First-principles data

At the PBE0-D3(BJ)/SMD//B3LYP-D4 level, the aqueous cleavage of the Si-Si bond of SiHF2-SiH3 (a cluster model of silicon) by HF with H3O⁺ (3 further explicit waters, etchant at 1 mol/L, its parts already together, associative path) (remark: this method missed its lab check; the change with temperature is unreliable) shows a log10 of the pseudo-first-order Eyring rate constant per bond in s⁻¹ at 80 °C and 1 mol/L preassociated etchant of -5.6.
At the PBE0-D3(BJ)/SMD//B3LYP-D4 level, the aqueous cleavage of the Si-O bond of SiF3-OSiH3 (a cluster model of SiO2) by water (1 further explicit water, in pure water, associative path) (remark: this method missed its lab check; the change with temperature is unreliable) shows a common logarithm of the transition-state theory (TST) rate per bond per second in pure water at 80 °C of 3.8 and a common logarithm of the transition-state theory (TST) rate per bond per second in pure water at 160 °C of 4.0.
At the LC-ωPBE-D3(BJ)/SMD//B3LYP-D4 level, Si–N bond cleavage in the silicon nitride cluster model Si(NH<sub>2</sub>)(OH)<sub>2</sub>-N(SiH<sub>3</sub>)<sub>2</sub> by two HF molecules in aqueous solution (explicit solvation by 3 extra waters, 1 molar etchant in preassociated form, associative channel) (remark: this method missed its lab check; the change with temperature is unreliable; probably overstates the barrier, as another protonated group would leave first; ωB97M-V's Si-N barriers are far below those from measured etch rates) shows a log10 of the pseudo-first-order Eyring rate constant per bond in s⁻¹ at 80 °C and 1 mol/L preassociated etchant of 7.4.
According to PBE0-D3(BJ)/SMD//B3LYP-D4, the wet-chemical oxidation of the Si-H bond in a SiH(SiH<sub>3</sub>)<sub>2</sub>-H cluster representing silicon by aqueous HO<sub>2</sub>⁻ (no additional explicit water molecules, 1 M etchant, stepwise oxidation) (remark: this method missed its lab check; the change with temperature is unreliable; with so few waters the barrier may be far off) has a per-bond log10 TST rate (rate in s⁻¹) for 1 M etchant at T = 80 °C of 6.7.
According to r²SCAN-D4/SMD//B3LYP-D4, Hf–O bond cleavage by H<sub>3</sub>PO<sub>4</sub> in the hafnium silicate cluster model Hf(OSiH<sub>3</sub>)<sub>2</sub>(OH)-OSiH<sub>3</sub> in aqueous solution (3 additional explicit waters, etchant concentration 1 mol/L, via initial coordination of the entering group to the metal) (remark: this method missed its lab check; the change with temperature is unreliable; the metal has fewer neighbors than in many solids, so may react far more easily than its film; the metal may hold too few waters; ωB97M-V's barriers on metals are below measured ones; forms with a further bridge, which can be much lower, were left out) has a per-bond log10 TST rate (rate in s⁻¹) for 1 M etchant at T = 80 °C of 4.4 and a per-bond log10 TST rate (rate in s⁻¹) for 1 M etchant at T = 160 °C of 5.9.
At the PBE0-D3(BJ)/SMD//B3LYP-D4 level, the aqueous cleavage of the Si-Si bond of Si(OH)3-Si(GeH3)3 (a cluster model of SiGe) by OH⁻ (3 further explicit waters, etchant at 1 mol/L, associative path) (remark: this method missed its lab check; the change with temperature is unreliable) shows a per-bond log10 TST rate (rate in s⁻¹) for 1 M etchant at T = 80 °C of 3.3.
According to LC-ωPBE-D3(BJ)/SMD//B3LYP-D4, the aqueous cleavage of the Ge-O bond of Ge(OH)3-OH by F⁻ (3 further explicit waters, etchant at 1 mol/L, associative path) (remark: this method missed its lab check; the change with temperature is unreliable) has a per-bond log10 TST rate (rate in s⁻¹) for 1 M etchant at T = 80 °C of -0.6.
At the PBE0-D3(BJ)/SMD//B3LYP-D4 level, the aqueous cleavage of the Ti-O bond of Ti(OH)3-OTi(OH)3 (a cluster model of TiO2) by HBr (3 further explicit waters, etchant at 1 mol/L, its parts already together, a path on which the metal first binds the new group) (remark: this method missed its lab check; the change with temperature is unreliable; rough, as its top isn't a saddle; the metal has fewer neighbors than in many solids, so may react far more easily than its film; the metal may hold too few waters; ωB97M-V's barriers on metals are below measured ones; forms with a further bridge, which can be much lower, were left out) shows a log10 of the pseudo-first-order Eyring rate constant per bond in s⁻¹ at 80 °C and 1 mol/L preassociated etchant of 5.1.
According to PBE0-D3(BJ)/SMD//B3LYP-D4, acid-mediated hydrolysis of the silicon–chlorine bond by aqueous H<sub>3</sub>O⁺ on a halogen-etched silicon surface modeled as a Si(SiH<sub>3</sub>)<sub>3</sub>–Cl cluster (+1 explicit H2O, [etchant] = 1 M, direct attack, no adduct formed) (remark: this method missed its lab check; the change with temperature is unreliable; rough, as its top isn't a saddle; with so few waters the barrier may be far off) has a per-bond log10 TST rate (rate in s⁻¹) for 1 M etchant at T = 80 °C of -6.1 and a per-bond log10 TST rate (rate in s⁻¹) for 1 M etchant at T = 160 °C of -4.0.
At the PBE0-D3(BJ)/SMD//B3LYP-D4 level, the Si–Si bond of the Si cluster SiHF<sub>2</sub>–SiH<sub>3</sub> oxidized by aqueous H<sub>2</sub>O<sub>2</sub> in the presence of F⁻ (multi-step oxidation pathway, 3 extra explicit waters, 1 mol L⁻¹ pre-associated etchant) (remark: this method missed its lab check; the change with temperature is unreliable) shows a log10 of the pseudo-first-order Eyring rate constant per bond in s⁻¹ at 80 °C and 1 mol/L preassociated etchant of 6.0.
According to r²SCAN-D4/SMD//B3LYP-D4, acidic Si–O hydrolysis (cluster: SiF<sub>3</sub>-OSiH<sub>3</sub>, model for: SiO<sub>2</sub>, etchant: aq. H<sub>3</sub>O⁺) (4 additional explicit water molecules, 1 M etchant, associative mechanism) (remark: this method missed its lab check; the change with temperature is unreliable; probably too high, as the hydronium must stay beside the bond) has a per-bond log10 TST rate (rate in s⁻¹) for 1 M etchant at T = 80 °C of 4.6 and a per-bond log10 TST rate (rate in s⁻¹) for 1 M etchant at T = 160 °C of 4.4.
According to r²SCAN-D4/SMD//B3LYP-D4, the aqueous cleavage of the Ge-O bond of GeH(GeH3)2-OH (a cluster model of germanium) by F⁻ (3 additional explicit water molecules, 1 M etchant, associative mechanism) (remark: this method missed its lab check) has a per-bond log10 TST rate (rate in s⁻¹) for 1 M etchant at T = 25 °C of -0.5.
According to ωB97M-V/C-PCM//B3LYP-D4, the aqueous cleavage of the Si-O bond of Si(CH=CH2)(CH3)2-OSiH3 (a cluster model of a silylated oxide or low-k film) by HF with H3O⁺ (direct mechanism with no adduct intermediate, 3 additional explicit waters, preformed etchant complex at 1 mol/L) (remark: this method missed its lab check; the change with temperature is unreliable) has a log10 of the pseudo-first-order Eyring rate constant per bond in s⁻¹ at 80 °C and 1 mol/L preassociated etchant of -0.9.
According to LC-ωPBE-D3(BJ)/SMD//B3LYP-D4, the aqueous cleavage of the Si-Si bond of SiH(SiH3)2-SiH3 (a cluster model of silicon) by HF2⁻ (2 further explicit waters, etchant at 1 mol/L, associative path) (remark: this method missed its lab check; the change with temperature is unreliable) has a per-bond log10 TST rate (rate in s⁻¹) for 1 M etchant at T = 80 °C of -6.2.
At the ωB97M-V/C-PCM//B3LYP-D4 level, the aqueous oxidation of the Si-H bond of Si-H on the dimer of a nine-atom cage cut from Si(100) and capped with H (a cluster model of silicon) by H2O2 with NH3 (multi-step oxidation pathway, 3 extra explicit waters, 1 mol L⁻¹ pre-associated etchant) (remark: this method missed its lab check; the change with temperature is unreliable; probably too high, as this functional overestimates saddles with a long O-O bond) shows a log10 of the pseudo-first-order Eyring rate constant per bond in s⁻¹ at 80 °C and 1 mol/L preassociated etchant of -6.9.
At the LC-ωPBE-D3(BJ)/SMD//B3LYP-D4 level, Si-O bond cleavage in Si(OH)F<sub>2</sub>-OH by HF<sub>2</sub>⁻ in aqueous solution (3 additional explicit water molecules, 1 M etchant, associative mechanism) (remark: this method missed its lab check; the change with temperature is unreliable) shows a per-bond log10 TST rate (rate in s⁻¹) for 1 M etchant at T = 80 °C of 7.0.